crystal; system; theory; remark; thermochemical onset at 0 K [eV]
the gas-phase dissociative electron attachment e⁻ + Sn(O)Me2 → Sn(O)Me⁻ + CH3; -; CCSD(T)//ωB97X-D3(BJ); not checked against measurements; 0.03
the gas-phase dissociative ionization e⁻ + BCl(OMe) → B(OMe)⁺ + Cl + 2 e⁻; -; PBE0-D3(BJ)//ωB97X-D3(BJ); not checked against measurements; 12.23
gas-phase dissociative electron attachment e⁻ + Si(O)MeCl → SiOCl + CH3⁻; -; PBE0-D3(BJ)//ωB97X-D3(BJ); not checked against measurements; 3.65
gas-phase dissociative electron attachment e⁻ + ZnMe(NEtMe) → Zn(NEtMe)⁻ + CH3; -; r²SCAN-D4//ωB97X-D3(BJ); not checked against measurements; 1.73
reaction SiBrI2(g) + e⁻ → SiI2⁺(g) + Br(g) + 2e⁻; -; B2GP-PLYP-D3(BJ)//ωB97X-D3(BJ); not checked against measurements; 10.89
the gas-phase dissociative ionization e⁻ + MgCp(NCO) → MgCp + NCO⁺ + 2 e⁻; -; ωB97M-V//ωB97X-D3(BJ); not checked against measurements; 16.59
gas-phase dissociative electron attachment e⁻ + Si(OMe)3 → Si(OMe)2 + OCH3⁻; -; CCSD(T)//ωB97X-D3(BJ); not checked against measurements; 1.29
gas-phase dissociative ionization e⁻ + Rh(iPr-amd)(CO)2 → Rh(CO)2⁺ + iPr-amd + 2 e⁻; iPr-amd: N,N'-diisopropylacetamidinato; ωB97M-V//ωB97X-D3(BJ); "not checked against measurements; a ground state's spin is unsure"; 11.61
the gas-phase dissociative ionization e⁻ + NiClBr → NiBr + Cl⁺ + 2 e⁻; -; PBE0-D3(BJ)//ωB97X-D3(BJ); not checked against measurements; 16.78
gas-phase dissociative electron attachment e⁻ + GaMe2(OH2) → GaMe(OH2) + CH3⁻; -; B2GP-PLYP-D3(BJ)//ωB97X-D3(BJ); not checked against measurements; 1.52
gas-phase dissociative ionization e⁻ + ZnMe(GeH3) → ZnMe + GeH3⁺ + 2 e⁻; -; PBE0-D3(BJ)//ωB97X-D3(BJ); not checked against measurements; 10.86
process TeI4(g) + e⁻ → TeI3(g) + I⁺(g) + 2e⁻; -; B2GP-PLYP-D3(BJ)//ωB97X-D3(BJ); not checked against measurements; 11.42
SnF(OH)2⁻ formation through loss of neutral OH in DEA to gaseous SnF(OH)3; -; ωB97M-V//ωB97X-D3(BJ); not checked against measurements; 0.34
process AlHCl(g) + e⁻ → AlH(g) + Cl⁺(g) + 2e⁻; -; B2GP-PLYP-D3(BJ)//ωB97X-D3(BJ); not checked against measurements; 16.54
process TaCl3(NH2)(g) + e⁻ → TaCl2(NH2)(g) + Cl⁺(g) + 2e⁻; -; B2GP-PLYP-D3(BJ)//ωB97X-D3(BJ); "not checked against measurements; a ground state's spin is unsure"; 17.38
the gas-phase dissociative electron attachment e⁻ + tBuSH → tBu + SH⁻; parent molecule: tert-butanethiol; ωB97M-V//ωB97X-D3(BJ); not checked against measurements; 0.78
gas-phase ion-pair formation e⁻ + Rh(acac)(C2H4)2 → Rh(acac)(C2H4)⁻ + C2H4⁺ + e⁻; acac: acetylacetonato; ωB97M-V//ωB97X-D3(BJ); not checked against measurements; 10.81
gas-phase dissociative ionization e⁻ + SiH2(OEt) → SiH2 + OEt⁺ (rearranged) + 2 e⁻; -; r²SCAN-D4//ωB97X-D3(BJ); not checked against measurements; 10.26
NH2⁻ formation from gaseous TiCl(NH2) by electron-induced ion-pair dissociation, leaving TiCl⁺; -; B2GP-PLYP-D3(BJ)//ωB97X-D3(BJ); not checked against measurements; 10.37
process SiF2ClBr(g) + e⁻ → SiFClBr(g) + F⁺(g) + 2e⁻; -; PBE0-D3(BJ)//ωB97X-D3(BJ); not checked against measurements; 23.84
gas-phase dissociative ionization e⁻ + GeCl2(thf) → GeCl2⁺ + THF + 2 e⁻; thf: tetrahydrofuran; ωB97M-V//ωB97X-D3(BJ); not checked against measurements; 10.95
the gas-phase dissociative electron attachment e⁻ + InF3(CO) → InF2(CO)⁻ (as loosely held pieces) + F; -; B2GP-PLYP-D3(BJ)//ωB97X-D3(BJ); not checked against measurements; 1.44
process SiHFI(g) + e⁻ → SiHF(g) + I⁺(g) + 2e⁻; -; B2GP-PLYP-D3(BJ)//ωB97X-D3(BJ); not checked against measurements; 12.22
the gas-phase dissociative ionization e⁻ + GaH(OH)2 → GaH(OH) + OH⁺ + 2 e⁻; -; B2GP-PLYP-D3(BJ)//ωB97X-D3(BJ); not checked against measurements; 17.42